{"formula": "Li3Pd", "sg": "Fm-3m", "case": "(111) facet, terminated by Li over Li and Pd and, on the other side, terminated by Li over Pd", "xc": "DFT-r2SCAN", "mean specific surface energy [J m⁻²]": 0.71, "directionally averaged mean tensile surface stress f [N/m]": 0.8}
{"formula": "wurtzite aluminum nitride", "case": "As at the N position", "xc": "DFT-HSE06", "remark": "As_N can rearrange into a lower defect; shallow levels aren't counted", "q_max (most positive stable charge) [e]": 3, "minimum stable charge [e]": 0}
{"formula": "Rb2(OH)Br", "sg": "P21/m", "case": "missing Rb atom, Wyck. 2e, frac. coords [0.21, 0.25, 0.38]", "xc": "r²SCAN+rVV10 with HSE06 band edges", "remark": "further charges may be stable", "photoluminescence linewidth at 300 K for recombination of a conduction-band electron with the defect in charge state 0 [eV]": 0.64}
{"formula": "4H-ZnS", "sg": "P63mc", "case": "N on S's site, site 2a at 0 0 0.19, in the growth that favours it most", "xc": "r²SCAN with HSE06 band edges", "remark": "further charges may be stable", "energy of formation for net charge -1 with the electron chemical potential at the VBM [eV]": 3.18}